Computed values

formula & symmetry & case & theory & result & measured \\
\hline
LiPdH & P4/mmm & - & DFT-r2SCAN & r2SCAN pairing gap variation over the Fermi surface, with spin-orbit correction if any 253 %; r2SCAN London penetration depth λL in the clean limit, including any SOC correction 40 nm; clean-limit coherence length (r2SCAN, with any SOC correction) 1886 nm; r2SCAN λ⟨ω²⟩ with spin-orbit correction where applied 1262 meV²; logarithmic average phonon frequency ω_log in r2SCAN, including any spin-orbit correction 37.4 meV & - \\
NiAlSi & F-43m & - & DFT-r2SCAN & bulk resistivity at room temperature 6.7 uOhm cm & - \\
Si3PON5 & P2_1 & - & DFT-r2SCAN & ΔEf -1.32 eV/atom & - \\
Sc7Ti4N12 & P1 & - & DFT-r2SCAN & bulk elastic modulus 211 GPa & - \\
PaCoGe & F-43m & temperature: 900, bands: hse06, carriers: holes, doping: 19 & AMSET without the carriers' screening of phonons (r2SCAN's bands fitted to HSE06's, with spin-orbit coupling) & AMSET thermopower at 900 K for 10¹⁹ cm⁻³ hole doping 264 μV K⁻¹; AMSET-calculated p-type power factor maximized over carrier concentration at 900 K 66.6 μW/(cm K²); p-type PF_max (AMSET, best axis, 900 K) 66.6 μW/(cm K²); p-type power factor anisotropy at 900 K (AMSET, best-axis peak over worst-axis value at the same doping) 1.0; peak p-type ZT at 900 K with an assumed lattice thermal conductivity 1.79 & - \\
BaLaScTaO6 & F-43m & - & r2SCAN, from the Fermi surface & mean intraband plasma frequency 2.88 eV & - \\
SnGe3Si4 & I-42m & - & DFT-HSE06 & calculated smallest direct band-gap energy Eg,dir 1.06 eV; calculated density 4.10 g/cm³; decomposition energy ΔEd (compound minus competing phases) 71 meV atom⁻¹ & - \\
LiTi3Pt2O & Fd-3m & - & DFT-r2SCAN & ΔEf -1.35 eV/atom & - \\
LiSc2O3 & C2/m & spin-orbit: if heavy & r2SCAN with the coupling to phonons & linear specific heat coefficient γel (r2SCAN, incl. any SOC correction) 8.89 mJ/(mol K²) & - \\
boron trioxide-II & - & - & Slack's formula on r2SCAN's elastic constants & lattice thermal conductivity estimated with the Slack equation at 300 K 112.2 W/(m·K) & B2O3 (amorphous): thermal conductivity = 0.58 W/(m K) (300 K) \\
Ti3SnO7 & P21/m & - & DFT-HSE06 & calculated smallest direct band-gap energy Eg,dir 2.82 eV; calculated density 4.74 g/cm³; decomposition energy ΔEd (compound minus competing phases) 49 meV atom⁻¹ & - \\
PbSn7O16 & Fmmm & - & DFT-HSE06 & calculated band gap 2.41 eV & - \\